Calculated properties

PBEsol run on TiVO₄ (Pmc2₁, #26) finished: lowest optical phonon at the zone centre (negative if imaginary) = 63.14 cm⁻¹
PET-OMat-S (machine-learned potential) run on LaAu₂CuGa₂ (P-3m1, #164) finished: lowest optical phonon at the zone centre (negative if imaginary) = 27.31 cm⁻¹
PET-OMat-S (machine-learned potential) run on ZrZnSnAl (Pmmm, #47) finished: lowest optical phonon at the zone centre (negative if imaginary) = 89.99 cm⁻¹
PBEsol run on VCu₈ (I4/mmm, #139) (remark: not the ground state) finished: lowest optical phonon at the zone centre (negative if imaginary) = 138.9 cm⁻¹
MACE-MPA-0 (machine-learned potential) run on ZrPd₂PtSi₄ (Pm, #6) finished: lowest optical phonon at the zone centre (negative if imaginary) = 59.28 cm⁻¹
HSE03 run on Ir₂B₃ (P6₃/mmc, #194) finished: lowest optical phonon at the zone centre (negative if imaginary) = 77.76 cm⁻¹
PET-OMat-S (machine-learned potential) run on MnZn3S2Te2 (R-3m) finished: lowest optical phonon at the zone centre (negative if imaginary) = 16.53 cm⁻¹
PET-MAD-S 1.6 (machine-learned potential) run on delta-TiH2 (Fm-3m), +2% uniaxial strain along [110] finished: lowest optical phonon at the zone centre (negative if imaginary) = 1125 cm⁻¹
BEEF-vdW run on Ag₂NiSn (P4/nmm, #129) finished: lowest optical phonon at the zone centre (negative if imaginary) = 67.76 cm⁻¹
PBEsol run on ordered Ge₀.₇₅Si₀.₂₅ (P2₁/m, #11), +2% biaxial strain in the (001) plane finished: lowest optical phonon at the zone centre (negative if imaginary) = 52.47 cm⁻¹
PBEsol run on CrFe5Cu2 (I4/mmm) (remark: doubtful) finished: lowest optical phonon at the zone centre (negative if imaginary) = 155.2 cm⁻¹
PBEsol run on Pt₂NiCu₃ (C2/m, #12) finished: lowest optical phonon at the zone centre (negative if imaginary) = 90.97 cm⁻¹